Calculated properties

Q: What does HSE06 give for the cadmium manganese bromide CdMn₂Br₆ [P3̄1m, No. 162]?
A: The maximum local spin moment is 4.566 Bohr magnetons.

Q: What does HSE06 give for BCPd₆ [P312, No. 149] (remark: doubtful: it includes the strain energy of another functional's geometry)?
A: The E_f is -0.13 eV/atom.

Q: What does BEEF-vdW give for full-Heusler GeMn₂Ti?
A: The net magnetic moment μ is 0.49 Bohr magnetons per atom.

Q: What does r²SCAN give for selenium at the nitrogen position (site 1 of 4) in strontium tantalum nitride Sr₂TaN₃ [C2/c, No. 15] (1 in 12)?
A: The calculated largest energy gap near the Fermi level is 1.888 eV and the calculated energy gap between occupied and unoccupied states is 0.337 eV.